First-principles data

crystal	case	theory	mean length of the stretching bonds [Å]
SiO<sub>2</sub>(101) (α-cristobalite, 4.9 single silanols/nm²)	band of the O-H stretch of weakly hydrogen-bonded OH bonded to Si (one mode per cell) at the reacting site before the step O-MoCl4* + SiH4 → O-MoHCl3* + SiH3Cl (earlier: MoCl5 binds at O-H and loses Cl as HCl), supercell cross-section 1.6 nm²	PBEsol	0.984